{"compound": "amorphous indium-gallium oxide (1:5 In:Ga)", "system": "Ga atom (bonded to 5 O at 1.82 to 2.01 Å), defect-free, melt-quenched sample 5", "method": "HSE06 on r2SCAN geometries", "remark": "such values missed their lab check; a learned potential made the glass", "⁷¹Ga QCC (C_Q) [MHz]": 21.2}